TiAlN2 (I41/amd, tetragonal), C at an interstitial site, preferred site, C from CH4 with H2 evolution
functional: RPBE on rescaled r2SCAN geometries
remark: not checked against measurements
solution energy without ZPE correction: 5.81 eV
impurity solution energy after r2SCAN zero-point correction: 5.31 eV

interstitial H in amorphous In2O3 (in cells of 150 atoms), +1 charge state, OH with O bonded to In×3 (2.16/2.20/2.56 Å), d(H···O) = 2.31 Å to the next O
functional: r2SCAN
remark: a learned potential made the glass; this method's wavenumbers just missed their lab check
O-H stretching frequency in the harmonic approximation: 3680 cm⁻¹
O–H bond length: 0.969 Å
H Bader charge: 0.56 e

pristine Ir(111) slab, band of the antisymmetric C-H stretch of CH3 bonded to Ir (2 modes per cell) at the reacting site after the step SiMe3* → SiMe2* + Me* (earlier: SiMe3(NMe2) dissociates at its bond to NMe2), 1.0 nm² supercell
functional: rev-vdW-DF2
remark: such values missed their lab check in r2SCAN+rVV10; the product may have lower forms
mean harmonic wavenumber weighted by IR intensity: 3010 cm⁻¹

reactant complex of the gas-phase protolysis SiH3N(CH3)2 + CH3C(O)OH → SiH2(N(CH3)2)(OC(CH3)(O)) + H2, singlet spin state
functional: ωB97M-V//ωB97X-D3(BJ)
remark: not checked against measurements
ΔH(298 K) relative to separated reactants: -37.1 kJ/mol

bond-breaking attack by aqueous H2O2, whose O–O bond stays intact, on the Ti–O bond of the Ti-silicate model cluster TiF3–OSi(OH)3, 1 M etchant, 3 more waters treated explicitly, bond from the metal to the incoming group forms first
functional: ωB97M-V/SMD//B3LYP-D4
remark: this method missed its lab check; includes the metal's uptake of water; the metal may hold too few waters; forms with a further bridge, which can be much lower, were left out
third-intermediate electronic energy relative to separated reactants, before bond cleavage with a new non-water group on the metal centre: -101.3 kJ/mol
ΔEel(TS4, H transfer) vs. separated reactants: -76.9 kJ/mol
electronic energy of the fourth intermediate relative to the separated reactants (with the bond whole and a new group other than water on the metal): -90.1 kJ/mol
electronic energy of TS5 (Ti–O bond cleavage) relative to the separated reactants: -86.6 kJ/mol
electronic energy of the product complex relative to the isolated reactants: -101.7 kJ/mol

Ge–H bond cleavage in the germanium cluster model GeH(GeH3)2-H by NH2O⁻ in aqueous solution, associative pathway, 3 additional explicit waters, etchant concentration 1 mol/L
functional: r2SCAN-D4/SMD//B3LYP-D4
remark: this method missed its lab check; the change with temperature is unreliable; ωB97M-V's barriers for Ge and SiGe are far above those from measured etch rates
log₁₀(k_TST/s⁻¹) per bond (80 °C, [etchant] = 1 M): -4.5

Ta4N5 (I4/m, tetragonal), F at an interstitial site, p(F2) = 1 bar, compound formation neglected
functional: PBEsol on rescaled r2SCAN geometries
remark: not checked against measurements
log10 of the fluorine solubility (atoms per host atom) at 100 °C: -12.8
log10 of the fluorine solubility (atoms per host atom) at 400 °C: -9.1
log10 of the fluorine solubility (atoms per host atom) at 800 °C: -7.3

GaN, interstitial Ga adjacent to a Cd substitutional on Ga, charge 0, atom: Ga with 3 N at 1.93 to 2.07 Å, 5 Ga at 2.27 to 2.59 Å and 1 Cd at 2.71 Å, part of the defect
functional: r2SCAN
ground-state Bader charge of Ga: 0.81 e
Bader charge difference Δq of Ga (defective minus pristine crystal): -0.80 e

Sc(acac)3 adsorbed on Al/Sc-terminated Al3Sc(111) precovered with 10.3 Sc per nm², 2.03 nm² cell, acac: acetylacetonate
functional: RPBE//rev-vdW-DF2
remark: the same calculation in rev-vdW-DF2 missed its lab check on clean surfaces; the surface itself rearranges; it may split as it lands; it binds differently on the clean surface
change in E_ads with respect to the pristine surface (positive = less strongly bound): -7.15 eV

Ti2CN (I41/amd, tetragonal), interstitial Na diffusion, alloy with ordered site occupancies
functional: RPBE on r2SCAN geometries
remark: not checked against measurements
migration energy for three-dimensional diffusion: 0.63 eV
highest saddle-point energy along the Na diffusion path relative to bulk Na: 10.29 eV

hydrogen atom transfer from adsorbed SiH3N(C(CH3)(NCH(CH3)2))(CH(CH3)2) to the Co(0001) surface leaving adsorbed SiH2N(C(CH3)(NCH(CH3)2))(CH(CH3)2)
functional: rev-vdW-DF2
remark: not checked against measurements; a lower, chelated state may have been missed
ΔE_rxn (species adsorbed separately): -2.38 eV

Si–Si scission by NH2O⁻(aq) at SiH-Si in a Si(111) cluster model (corner site, H-terminated Si10 cage), associative pathway, 3 additional explicit waters, etchant concentration 1 mol/L
functional: LC-ωPBE-D3(BJ)/SMD//B3LYP-D4
remark: this method missed its lab check
Gibbs free energy of activation ΔG‡ at 25 °C for the greatest climb from the reactants or any previously reached minimum: 89.1 kJ/mol
log₁₀(k_TST/s⁻¹) per bond (25 °C, [etchant] = 1 M): -2.8